DFT results

Cs₂PbCu₂Cl₆ (C2/m)
functional: r2SCAN+rVV10
formation energy relative to the convex hull: 37 meV atom⁻¹
cohesive energy of the solid: 3.37 eV atom⁻¹
density: 4.11 g/cm3
formation energy with SOC: -1.448 eV atom⁻¹